DFT results

A neutral P vacancy (site 2 of 4) in InGaPAs [R3m] (48-atom cell) was studied in DFT (r2SCAN), where its mean outward shift of the defect site's first shell of neighbours equals -0.334 Å and its largest shift of a host atom equals 0.557 Å.
Within r2SCAN+rVV10, the (100) surface plane of YMn2PN [Cmcm, orthorhombic] (5.4 Å film) is found to have a surface energy of 2.05 J/m2.